DFT results

A (10$\bar{1}$0)-oriented surface of titanium monosulfide in P6$_3$/mmc, no. 194 (11.3 Å thin film) was studied in GGA-PBEsol, where its workfunction equals 3.96 eV. Within r²SCAN, a (10$\bar{1}$0)-oriented surface of NiAs-type vanadium phosphide (8.0 Å thin film) is found to have a workfunction of 4.84 eV. A film with its surfaces parallel to the (100) planes of ruthenium dioxide (around 9 Å in thickness) was studied in GGA-PBEsol, where its workfunction equals 5.66 eV. Within GGA-PBEsol, the (100) surface of WMoSi4 in C2/m (3.9 Å film) is found to have a workfunction of 4.50 eV. Within RPBE, a film with its surfaces parallel to the (111) planes of cobalt (approximately 8 Å thick, with Fe on the outermost Co sites) is found to have a workfunction of 4.95 eV. A (10$\bar{1}$0)-oriented surface of Na$_2$MgSn intermetallic in P6$_3$/mmc, no. 194 (8.7 Å thin film) was studied in GGA-PBEsol, where its workfunction equals 3.19 eV. An ultrathin sheet of 3R-niobium disulfide (4L) was studied in DFT-LDA, where its workfunction equals 6.36 eV. Within GGA-PBEsol, a (001) film of MgCuAl2 (about 7 Å thick, with Tl for the outermost Al) is found to have a workfunction of 4.20 eV.